DFT results

With PBEsol, we obtain for an isolated Mn adatom at the B-type step (triangular microfacet) on Ag(111) a relative energy of the lower-edge step site (terrace = 0) of -0.676 eV.
With PBEsol, we obtain for a single Ti adatom at a close-packed step of Rh(100) a relative energy of the lower-edge step site (terrace = 0) of -0.403 eV.